Crystal, Symmetry, System, Method, Transition level above valence band (+2/+1) [eV], Transition level below conduction band (+2/+1) [eV], Transition level above valence band (+1/0) [eV], Transition level below conduction band (+1/0) [eV], Transition level above valence band (0/-2) [eV], Transition level below conduction band (0/-2) [eV]
monoclinic Ba1 N10 Si7, No. 7, native silicon interstitial, DD-RSH-CAM, 3.38, 2.93, 4.13, 2.18, 4.82, 1.49